Calculated properties

Crystal  Symmetry  Theory  Remark  Highest zone-center phonon [cm⁻¹]
SrAl2Si2O8  C2/c  r²SCAN+rVV10  without LO-TO splitting  1105
Na2BeCl4  Pc  r2SCAN meta-GGA  without LO-TO splitting  582
Zn(IO3)2  P21  r2SCAN meta-GGA  without LO-TO splitting  818
K2BC3N3  Fdd2  r²SCAN+rVV10  without LO-TO splitting  2159